{"formula": "(BCl3)(BI3)", "sg": "P-6", "xc": "r2SCAN+rVV10", "formation energy [eV/atom]": -0.60}
{"formula": "BeGeN2", "sg": "Pna21, orthorhombic", "xc": "r2SCAN+rVV10", "formation energy [eV/atom]": -0.83}